Computed values

Si2ON2 in Cmc21, Mn on Si's site
functional: r2SCAN
nearest-neighbour Mn–O distance, charge state +1: 1.70 Å
Δr(Mn) from the lattice site, q = +1: 0.05 Å
nearest-neighbour Mn–O distance, charge state 0: 1.78 Å
Δr(Mn) from the lattice site, q = 0: 0.13 Å
nearest-neighbour Mn–O distance, charge state -1: 1.83 Å
Δr(Mn) from the lattice site, q = -1: 0.20 Å